Simulation summary

Crystal & Case & Theory & Closest bonding distance of adsorbate N to surface Pt [Å] & Largest change in carbon-nitrogen bond length on adsorption [Å] \\
\hline
HNMe2 adsorbed on bare Pt(111) & coverage 0.94 per nm², intact & r²SCAN+rVV10 & 2.13 & 0.026 \\